Computed values

Sc<sub>4</sub>As<sub>3</sub>Se in R-3m; r2SCAN meta-GGA; bulk modulus B: 89 GPa
Sr<sub>2</sub>Pt<sub>3</sub>O<sub>8</sub> in C2/m; r2SCAN meta-GGA; bulk modulus B: 125 GPa
Pt<sub>2</sub>Te in Pnma; r2SCAN meta-GGA; bulk modulus B: 125 GPa
D022 NbPd<sub>3</sub>; GGA-PBEsol; bulk modulus B: 228 GPa
AgHg<sub>2</sub>InSe<sub>4</sub> in I-42m; r²SCAN+rVV10; bulk modulus B: 51 GPa
Mn<sub>2</sub>TeO<sub>6</sub> in P4<sub>2</sub>/mnm; r²SCAN+U; bulk modulus B: 175 GPa
Ru<sub>5</sub>Rh<sub>4</sub> in I4/mmm; r2SCAN meta-GGA; bulk modulus B: 310 GPa
G-phase Ta<sub>6</sub>Co<sub>16</sub>Ge<sub>7</sub>; r2SCAN meta-GGA; bulk modulus B: 221 GPa
YMnIr in Imma; r²SCAN+rVV10; bulk modulus B: 131 GPa
Cu2CoTeO6 in I212121; r²SCAN+U; bulk modulus B: 166 GPa
Co<sub>4</sub>Ga<sub>3</sub>Pb in R-3m; r2SCAN meta-GGA; bulk modulus B: 118 GPa
ZrNiGe in Pnma; r2SCAN meta-GGA; bulk modulus B: 163 GPa